First-principles data

crystal	method	remark	single-path hopping rate in the second most favourable direction at 25 °C [s⁻¹]	single-path hopping rate in the second most favourable direction at 100 °C [s⁻¹]	single-path hopping rate in the second most favourable direction at 250 °C [s⁻¹]	single-path hopping rate in the second most favourable direction at 400 °C [s⁻¹]
single Sb atom adsorbed on clean InP(110)	transition-state theory on r²SCAN+rVV10	this method missed its lab check on barriers	5.7e-06	0.021	250	44000